Simulation summary

Formula	Space group	Case	Theory	Lattice constant a [Å]	Lattice constant c [Å]	Mean distance from the doped site to its 3 nearest neighbours [Å]	Change in volume per atom [%]
ZrPtSe2Te2	P3m1	Sb substituting for Se (next to 3 Zr), 1 in 8	r2SCAN+D3(BJ)	3.884	11.68	2.891	-1.115